Computed values

SevenNet-l3i5 (machine-learned potential) gives InAl4PSb4 (I-4, #82) a bulk modulus of 49 GPa.
PET-OMat-S (machine-learned potential) predicts that ZrNiSi (P63mc) has a bulk modulus of 150 GPa.
PET-MAD-S 1.6 (machine-learned potential) gives Ti4GeC2P (P-6m2, #187) a bulk modulus of 154 GPa.
r²SCAN gives intermetallic Ti5WRe4 (P4/mmm, #123) (at 4 GPa) a bulk modulus of 246 GPa.
PET-OMat-S (machine-learned potential) gives intermetallic RhCo2Ni8 (C2/m, #12) a bulk modulus of 193 GPa.
r²SCAN gives Cd4MgSTe4 (R3m, #160) a bulk modulus of 42 GPa.
GGA-PBEsol predicts that KGdTe2 (potassium gadolinium telluride) (R-3m, #166) has a bulk modulus of 29 GPa.
optB86b-vdW predicts that intermetallic AgLi2LaBi2 (P-3m1, #164) has a bulk modulus of 46 GPa.
r²SCAN gives intermetallic IrCu4Al5 (C2/m, #12) a bulk modulus of 140 GPa.
GGA-PBEsol gives intermetallic TaCuAl (Imma, #74) a bulk modulus of 184 GPa.
HSE predicts that intermetallic YCoIn (C2/m, #12) (remark: doubtful: it relaxed to a cell whose proportions differ from the given one's by over 8%) has a bulk modulus of 76 GPa.
PET-OMat-S (machine-learned potential) gives La3CuHfSe7 (lanthanum copper hafnium selenide) (P6_3, #173) a bulk modulus of 47 GPa.
PET-OMat-S (machine-learned potential) predicts that intermetallic Zn5Ir6Al (Immm, #71) has a bulk modulus of 206 GPa.
PET-MAD-S 1.6 (machine-learned potential) gives ScAgO2 (scandium silver oxide) (P6_3/mmc, #194) a bulk modulus of 130 GPa.
EAM (force field) predicts that CoCu2Ti4 (R-3m) (remark: doubtful: it relaxed to a cell whose proportions differ from the given one's by over 8%) has a bulk modulus of 106 GPa.
GGA-PBEsol predicts that MnNi5Al (P4/mmm) (remark: not the ground state) has a bulk modulus of 168 GPa.
GGA-PBEsol gives intermetallic Fe3CoNi12 (P4/mmm, #123) a bulk modulus of 229 GPa.
SevenNet-l3i5+D3(BJ) (machine-learned potential) gives Ag2N2C2SO (Pm) a bulk modulus of 16 GPa.
GGA-PBEsol gives intermetallic Mo3W3Sn2 (R-3, #148) a bulk modulus of 247 GPa.
MACE-MPA-0 (machine-learned potential) predicts that GaBN2 (P-4m2, #115) has a bulk modulus of 234 GPa.
MACE-MPA-0 (machine-learned potential) gives Tl2LiCrH6 (thallium lithium chromium hydride) (P-3m1, #164) a bulk modulus of 6 GPa.
HSE gives intermetallic SrCa4Mg (P4/mmm, #123) a bulk modulus of 17 GPa.
MACE-MPA-0 (machine-learned potential) gives NaAg2ScCl6 (R3) a bulk modulus of 23 GPa.
r2SCAN+D3(BJ) predicts that AlO2 (aluminum oxide) (P-1, #2) has a bulk modulus of 57 GPa.
GGA-PBEsol predicts that MgTi2B6 (magnesium titanium boride) (P6/mmm, #191) has a bulk modulus of 224 GPa.
r²SCAN predicts that NbGeO4 (I-4, #82) has a bulk modulus of 12 GPa.
SevenNet-0 (machine-learned potential) gives intermetallic LaCoNiGa5 (C2/c, #15) a bulk modulus of 89 GPa.
PET-OMat-S (machine-learned potential) predicts that intermetallic Ru2NiSn3 (Cmmm, #65) (on the lattice of Fe2NiSn3) has a bulk modulus of 179 GPa.
GGA-PBEsol predicts that CaOF (C2/m, #12) has a bulk modulus of 94 GPa.
DFT-LDA predicts that NaSrSb (sodium strontium antimonide) (P6_3/mmc, #194) has a bulk modulus of 33 GPa.
HSE gives BaMgPH (P4/nmm) (on the lattice of BaMgAsH) a bulk modulus of 34 GPa.
MACE-MPA-0+D3(BJ) (machine-learned potential) gives TlGaSSe (P63mc) a bulk modulus of 29 GPa.